* (001)-oriented AgSbS2 surface (P2/c), slab thickness = 10.8 Å: PET-OMAD-S (machine-learned potential) surface energy γ 0.22 J/m²
* MgCdSn8Te10 (P4/m): r²SCAN crystal density 6.253 g/cc, nearest-neighbor distance averaged over all atoms 3.085 Å, lattice parameter along the a axis 9.960 Å, c-axis lattice parameter 6.324 Å, average distance d_avg from Cd to the 6 nearest atoms 3.102 Å, average distance d_avg from Mg to the 6 nearest atoms 3.060 Å
* La6Pd3PtGe4 (C2): HSE electronic DOS in a window of about ±0.4 eV centered on the Fermi energy 0.593 states/eV per atom, ΔE_mix vs. Immm La3Pd2Ge2 and Immm La3Pt2Ge2 3.381 meV/atom
* (010)-oriented CaMg3Zn surface (P21/m), slab thickness = 8.5 Å: r²SCAN (remark: doubtful) electronic DOS in a window of about ±0.2 eV centered on the Fermi energy 0.455 states/eV per atom
* RuNiAl12 (Amm2), point defect V_Al^{×} (next to 9 Al, 1 Ni and 1 Ru), 28 atoms/cell: HSE (remark: doubtful: a label or description may not fit the structure that was computed) electronic DOS in a window of about ±0.4 eV centered on the Fermi energy 0.302 states/eV per atom
* alpha-TiAu, point defect W_Au, substitution level 1/16: r2SCAN+SOC electronic DOS in a window of about ±0.4 eV centered on the Fermi energy 0.637 states/eV per atom
* (100)-oriented TaGa2Al surface (I4/mmm), slab thickness = 7.6 Å: GGA-PBEsol calculated band gap 0.00 eV
* LiCaUF8 (I-4), point defect O_F (3-fold site), 6.25% O doping: HSE calculated HOMO-LUMO energy gap ΔE_HL 3.136 eV, net μ_spin per cell 1 Bohr magnetons, maximum local spin moment 0.860 Bohr magnetons